When a La atom occupying a Si lattice site in 4H-SiC (space group P6₃mc) (4H, Si(k) site, neutral charge state, 1 unpaired electron, directionally averaged) is calculated with r²SCAN + T-matrix and Boltzmann transport (remark: this method missed its lab check; leaves out scattering by the defect's spin or reorientation), the lattice thermal conductivity (LTC) with 1 × 10^17 defects/cm^3 at T = 300 K is 422 W m⁻¹ K⁻¹, the lattice thermal conductivity κL (300 K, 1e18 defects/cm³) is 388 W m⁻¹ K⁻¹, the lattice heat conductivity for 1 × 10¹⁹ defects per cubic centimeter at 300 K is 285 W m⁻¹ K⁻¹ and the lattice thermal conductivity at 300 K for a defect concentration of 1 × 10²⁰ cm⁻³ is 121 W m⁻¹ K⁻¹.
When a P atom occupying an O lattice site in cubic In₂O₃ (charge state +3, off-site P (interstitial–vacancy-like), free-carrier scattering neglected, defect concentration 1×10²⁰ cm⁻³) is calculated with r²SCAN + T-matrix and Boltzmann transport (remark: this method missed its lab check on dopants that give free carriers; the defect's scattering is probably a little low), the phonon thermal conductivity at 300 K with defect-induced force-constant changes but no mass difference is 7.54 W m⁻¹ K⁻¹.
When an interstitial Zn atom in wurtzite GaN (neutral defects, 1 × 10²⁰ cm⁻³, directionally averaged) is calculated with PBEsol (partly with r²SCAN force constants) + T-matrix and Boltzmann transport (remark: the same calculation in r2SCAN missed its lab check), the κph at 300 K for a 20 nm phonon-boundary scattering length is 14.0 W m⁻¹ K⁻¹, the κph at 300 K for a 100 nm phonon-boundary scattering length is 27.8 W m⁻¹ K⁻¹ and the κph at 300 K for a 1000 nm phonon-boundary scattering length is 50.5 W m⁻¹ K⁻¹.
When an interstitial Co atom in zincblende BP (charge state +1, 2 unpaired electrons, free-carrier scattering neglected, defect concentration 1 × 10²⁰ cm⁻³) is calculated with HSE06 (partly with r²SCAN force constants) + T-matrix and Boltzmann transport (remark: the same calculation in r2SCAN missed its lab check on dopants that give free carriers; leaves out scattering by the defect's spin or reorientation; from a small supercell, whose images affect the defect strongly), the κph at 300 K for a 20 nm phonon-boundary scattering length is 27.9 W m⁻¹ K⁻¹, the κph at 300 K for a 100 nm phonon-boundary scattering length is 62.0 W m⁻¹ K⁻¹ and the κph at 300 K for a 1000 nm phonon-boundary scattering length is 106 W m⁻¹ K⁻¹.